* beta-gallium oxide (C2/m), Sb dopant on a Ga site, octahedral Ga site, +2 charge state, free-carrier scattering neglected, defect concentration 1×10²⁰ cm⁻³: HSE06 (partly with r2SCAN force constants) + T-matrix and Boltzmann transport (remark: the same calculation in r2SCAN missed its lab check on dopants that give free carriers) mean phonon-defect scattering rate from the mass change alone (1.5 THz) 0.29 ns⁻¹, mean phonon-defect scattering rate from the mass change alone (2 THz) 1.3 ns⁻¹, mean phonon-defect scattering rate from the mass change alone (3 THz) 14 ns⁻¹, mean phonon-defect scattering rate from the mass change alone (4 THz) 31 ns⁻¹, mean phonon-defect scattering rate from the mass change alone (6 THz) 16 ns⁻¹
* anatase titanium dioxide, H-N pair (H_{i}–N_{O}), charge 0, Cs symmetry, local vibrational mode: the highest of 2, mainly a stretch of N-H: r2SCAN meta-GGA share of the mode's kinetic energy (on the defect's H) 0.94, share of the mode's kinetic energy (on the defect's N) 0.06, angle of the motion from the c axis (for the defect's H) 85 degrees
* pair of neutral Ne and Co atoms in vacuum, lowest-lying state found, central collision (b = 0), energy in the centre-of-mass frame: scalar-relativistic PBE0 (remark: not checked against measurements) distance of closest approach (at 1 eV) 1.894 Å, distance of closest approach (at 3 eV) 1.580 Å, distance of closest approach (at 10 eV) 1.303 Å, distance of closest approach (at 30 eV) 1.073 Å, distance of closest approach (at 100 eV) 0.818 Å, distance of closest approach (at 300 eV) 0.594 Å
* pair of neutral Be and Hf atoms in vacuum, lowest-lying state found, central collision (b = 0), energy in the centre-of-mass frame: scalar-relativistic ωB97M-V (remark: not checked against measurements; lacks spin-orbit coupling, which matters here) distance of closest approach (at 1 eV) 1.913 Å, distance of closest approach (at 3 eV) 1.670 Å, distance of closest approach (at 10 eV) 1.303 Å, distance of closest approach (at 30 eV) 1.045 Å, distance of closest approach (at 100 eV) 0.792 Å
* Ru(0001), with a quarter layer of O in hcp hollows (2×2), surface Ru atom (bonded to 9 Ru, and to Cl of the adsorbate; 1.2 Å below the adsorbate-free surface's top heavy atom) beside intact adsorbed SiH2Cl2, coverage 0.99 per nm²: r2SCAN+rVV10 (remark: at best metastable, as a reacted form is lower) shortest bond length Ru-Ru 2.58 Å, longest bond length Ru-Ru 2.72 Å, bond length Ru-Cl (to the adsorbate) 2.56 Å
* HfSiO4 (I41/amd), vacancy of O next to a vacancy of Si, charge -1, spin 1/2, about C1 symmetry, nucleus: O with 1 Si at 1.62 Å and 2 Hf at 2.25 to 2.27 Å, 2.22 Å from the atom with the most spin: HSE06 hybrid DFT (remark: this charge is never the stable one) isotropic ¹⁷O hyperfine coupling a -78.7 MHz, axial ¹⁷O hyperfine coupling b (A∥ = a + 2b) -13.8 MHz, quadrupole coupling eQVzz/h of ¹⁷O -3.95 MHz, field-gradient asymmetry η 0.88, net spin on the atom (in its Voronoi cell) 0.083 electrons, net s spin on the atom (in its PAW sphere) 0.010 electrons
* amorphous GaZnO_x (Ga/Zn = 1/2), O atom (bonded to 2 Ga and 1 Zn; 3.35 Å from the defect) at interstitial H (charge +1; as a hydroxyl; nearest metals Ga at 2.4 Å, Zn at 2.5 Å, Zn at 2.6 Å, Ga at 2.8 Å and Zn at 3.1 Å): r2SCAN meta-GGA (remark: such values missed their lab check; a learned potential made the glass) quadrupole coupling C_Q of ¹⁷O 3.82 MHz, field-gradient asymmetry η 0.79
* amorphous InGaZnO4 generated with a cooling rate of 3 K/ps, In atom (bonded to 6 O; 3.28 Å from the defect) at interstitial H (charge -1; as H on metal; nearest metals In at 1.9 Å, Zn at 1.9 Å, Zn at 2.5 Å, In at 3.2 Å and In at 3.3 Å): LAK on r2SCAN geometries (remark: such values missed their lab check, which had only other elements; a learned potential made the glass; usually not the lowest form at this charge; includes a lasting rearrangement of the glass) quadrupole coupling C_Q of ¹¹⁵In -312 MHz
* elementary step *Zn(C2H5) + *IrF6 → *Zn(C2H5)F + *IrF5 on the Ir(111) surface: harmonic transition-state theory on rev-vdW-DF2 (remark: this method missed its lab check on barriers) log10 of the backward rate constant in s⁻¹ (300 °C, per site at unit coverages) -1.4
* MnP-type NiSi (Pnma), Sn migration by the vacancy mechanism, path: the lowest for long-range travel along one line, on Ni's site, paired with a vacancy of Ni: DFT (PBEsol) (remark: a rival form or path lies close; not checked against measurements) migration volume (positive if pressure raises the barrier) 3.6 Å³, slope of the migration barrier with tensile biaxial strain in the (001) plane -159 meV/%, slope of the migration barrier with tensile strain under uniaxial stress along [100] -88 meV/%
* clean TiN(100), C atom (bonded to 3 H and N; one of 10 alike) of intact adsorbed Ta(NMe2)5, at a coverage of 0.86/nm²: r2SCAN ΔSCF on r2SCAN+rVV10 geometries (remark: not checked against measurements; the hole is probably overscreened in this small cell) core-level C 1s binding-energy shift (relative to C bonded to 3 H and N in gaseous Ta(NMe2)5, after adding the adsorbate-free surface's work function) -1.76 eV, final-state (screening) part of the C 1s shift (relative to C bonded to 3 H and N in gaseous Ta(NMe2)5, after adding the adsorbate-free surface's work function) -1.93 eV
* SiF2Br⁺ + Cl + 2e⁻ channel in electron ionization of gaseous SiF2ClBr: B2GP-PLYP-D3(BJ)//ωB97X-D3(BJ) (remark: not checked against measurements) thermochemical threshold energy at 0 K 13.14 eV
* single Nb atom on free-standing graphene with a six-atom vacancy (one ring removed) whose 6 edge atoms are each terminated by one H: RPBE on r2SCAN+rVV10 geometries (remark: the same calculation in r2SCAN+rVV10 missed its lab check; the highest hop lies on one face, not in the crossing) energy relative to the free atom (at the transition state for passing through) -0.59 eV, energy relative to an adatom on the pristine sheet (at the transition state for passing through) 0.14 eV
* gaseous CBr: ωB97M-V//PBE0-D3(BJ) ground-state spin multiplicity 2
* α-cristobalite SiO2(101) with 4.9 single silanols per nm², reaction O-H* + SiMe2(NMe2)2 → O-SiMe(NMe2)2* + CH4 (first ligand exchange), 1.63 nm² cell: HSE06-D3(BJ)//r2SCAN+rVV10 (remark: r2SCAN+rVV10 missed its lab check on barriers) activation barrier (from the adsorbed state) 2.13 eV, transition-state energy (relative to the separated reactants) 1.14 eV, reverse barrier (from the adsorbed products) 3.28 eV, overall barrier (largest rise from any state to a later one, desorption included) 2.13 eV
* gaseous InHF2: PBE0-D3(BJ) dipole moment 3.57 D, HOMO energy -9.99 eV, calculated HOMO-LUMO gap 8.09 eV, zero-point energy 24.5 kJ/mol, standard entropy at 298 K 292 J/(mol K), harmonic wavenumber of the strongest infrared band 399 cm-1
* Al2O3 (amorphous, 7.2 surface F per nm²), intact adsorbed acetylacetone (enol), at a coverage of 0.90/nm²: r2SCAN on r2SCAN+rVV10 geometries (remark: one small patch, and a learned potential made the glass; the surface is metastable, as it has a lower form) shift of the vacuum level by the adsorbate (relative to the adsorbate-free surface) -1.30 eV
* oxidation by aqueous HO2⁻ of the Ge–Ge bond in germanium modeled as a Ge(GeH3)F2–GeH3 cluster, reactants plus 3 explicit H2O, etchant conc. 1 M, multistep oxidative route: r2SCAN-D4/SMD//B3LYP-D4 (remark: this method missed its lab check; no saddle was found, so a constrained structure stands in for it) Gibbs energy of the first transition state relative to the separated reactants (Ge-O forms, 25 °C) 16.5 kJ/mol
* Os2Al3 (I4/mmm), Os-on-Al antisite, site symmetry 4mm, multiplicity 4: r2SCAN + dilute-defect thermodynamics (remark: not checked against measurements; uses lower magnetic states in which it wasn't relaxed) effective (Arrhenius) formation energy at 300 °C (stoichiometric crystal) 2.04 eV, effective (Arrhenius) formation energy at 300 °C (0.2 at.% excess Al) 3.37 eV, effective (Arrhenius) formation energy at 300 °C (0.2 at.% excess Os) 0.70 eV
* Si(100)-(2×1) with H-Si-Si-H surface dimers (one H per dimer atom), reaction MoCl5 → MoCl5* (in which the surface's Si-Si bond parts), 10 Pa gas pressure, 1.18 nm² cell: transition-state theory on optB88-vdW//r2SCAN+rVV10 (remark: r2SCAN+rVV10 missed its lab check on sticking probabilities; a spin crossing wasn't calculated; a structure isn't fully relaxed; other bonds change too; with estimated vibrations) log10 of the rate constant of the reaction from the adsorbed state in s⁻¹ (250 °C) 2.1
* N on O's site in amorphous In-Ga-Zn oxide (In:Ga:Zn = 4:1:1): r2SCAN meta-GGA (remark: a learned potential made the glass; not checked against measurements, and a related check on crystals missed) standard deviation over sites of the transition level (+1/-1) 0.25 eV, standard deviation over sites of the transition level above valence band (+1/-1) 0.26 eV
* gas-phase ion-pair dissociation e⁻ + NHCl2 → NCl2⁺ + H⁻ + e⁻: B2GP-PLYP-D3(BJ)//ωB97X-D3(BJ) (remark: not checked against measurements) thermochemical threshold energy at 0 K 12.78 eV
* magnesium oxide (MgO) (Fm-3m), cleavage on the (311) plane, split across an interplanar gap of 0.63 Å, exposing oxygen on one face and magnesium on the opposite face: r2SCAN meta-GGA (remark: not checked against measurements) peak traction (in rigid separation) 42.3 GPa, opening at the peak traction 0.8 Å
* native cobalt oxide, modelled as wurtzite CoO(0001) with 5.7 bridging OH/nm², reaction O-H* + Ru(tmm)(CO)3 → O-Ru(CO)3(tmm·H)* (Ru(tmm)(CO)3 = tricarbonyl(trimethylenemethane)ruthenium) at a full inhibitor layer of acetylacetone (enol) (bound by Hacac + OH* → C5H7O2* + H2O; 2.8 per nm²), less one molecule per cell,, 10 Pa gas pressure, 1.40 nm² cell: transition-state theory on r2SCAN+rVV10 (remark: not checked against measurements; from a constrained structure, not a true saddle; the true top may be higher; with estimated vibrations) log10 of the prefactor of the reaction from the adsorbed state in s⁻¹ (250 °C) 12.9, log10 of the rate constant of the reaction from the adsorbed state in s⁻¹ (250 °C) -2.7
* AlSb (F-43m), Be on Al's site, charge -1, no free-carrier scattering, 1e20 defects/cm³, 300 K, relaxation-time approximation: r2SCAN + T-matrix and Boltzmann transport (remark: this method missed its lab check on dopants that give free carriers; the defect's scattering is probably a little low) phonon frequency (below which 50% of the heat is carried) 1.6 THz, phonon mean free path (below which 50% of the heat is carried) 300 nm
* a-InGaZnO (In:Ga:Zn = 4:2:3), O atom (bonded to 2 In, 1 Ga and 1 Zn; 3.17 Å from the defect) at an O vacancy (charge 0; the missing O was bonded to 1 In, 1 Ga and 2 Zn; nearest metals Ga at 1.7 Å, Zn at 1.9 Å, Zn at 2.0 Å, In at 2.9 Å and Ga at 3.2 Å): r2SCAN meta-GGA (remark: such values missed their lab check; a learned potential made the glass) quadrupole coupling C_Q of ¹⁷O -4.13 MHz, field-gradient asymmetry η 0.42
* 4H-silicon carbide (P63mc), B-As pair (B_{Si}–As_{Si}), lowest formation energy configuration for each q: DD-r2SCAN (remark: not checked against measurements) lowest principal value of the elastic dipole (positive if it expands the crystal) (charge 0) -6.8 eV, middle principal value of the elastic dipole (positive if it expands the crystal) (charge 0) -6.8 eV, highest principal value of the elastic dipole (positive if it expands the crystal) (charge 0) -6.2 eV
* aqueous species Fe(C7H3NO4)(H2O)3⁺, distorted octahedral, sextet, ligand bound by 2 carboxyl O and 1 ring N; ligand, in any protonation state: dipicolinate: ωB97M-V/SMD//B3LYP-D4 with no outer waters Wiberg bond order from Fe to the ligand's carboxyl O 0.36, Wiberg bond order from Fe to the ligand's ring N 0.28, lowest Wiberg bond order from Fe to water 0.22, highest Wiberg bond order from Fe to water 0.23
* SiO2 over Si3N4, N atom (bonded to 3 Si at 1.71 to 1.77 Å; 1.7 Å from the defect's centre; 5.0 Å into the amorphous Si3N4 from the interface) at a Si dangling bond (backed by three N) (charge +1; 6.4 Å into the amorphous Si3N4 from the interface) in a stack: HSE06 ΔSCF (remark: atoms' shifts narrowly missed their lab check; one small model of the interface) core-level N 1s binding-energy shift (relative to the same atom without the defect) 0.86 eV
* tantalum trialuminide (Al3Ta) (I4/mmm), off-center Cl on Ta's site, Strukturbericht D0_22: r2SCAN meta-GGA (remark: not checked against measurements) formation energy relative to that of Cl's most stable site (extreme Al-rich limit, where a native defect costs no energy) 0.00 eV, formation energy relative to that of Cl's most stable site (extreme Ta-rich limit, where a native defect costs no energy) 0.32 eV, formation energy relative to that of Cl's most stable site (chemical potentials midway between their two extremes) 0.00 eV
* clean Cu(111), MoO2Cl2 adsorbed on a full inhibitor layer of pyridine (bound by pyridine → C5H4N* + ½ H2; 4.7 per nm²), surface cell area 1.48 nm²: transition-state theory on rev-vdW-DF2//r2SCAN+rVV10 (remark: not checked against measurements; the adsorbed precursor is ionized, so this holds only at about one per cell; with estimated vibrations) Arrhenius activation energy of molecular desorption (400 °C) 0.89 eV, log10 of the rate constant of molecular desorption in s⁻¹ (250 °C) 7.8, log10 of the rate constant of molecular desorption in s⁻¹ (400 °C) 9.8, log10 of the rate constant of molecular desorption in s⁻¹ (550 °C) 10.9
* aqueous [Si(H2SiO4)(H3SiO4)(OH)2]⁻ ion, tetrahedral, singlet, ligand bound by 2 O, protonated at O ×5; ligand, in any protonation state: silicate: ωB97M-V/SMD//B3LYP-D4 with no outer waters lowest Wiberg bond order from Si to the ligand's O 0.72, highest Wiberg bond order from Si to the ligand's O 0.74, lowest Wiberg bond order from Si to hydroxide 0.74, highest Wiberg bond order from Si to hydroxide 0.75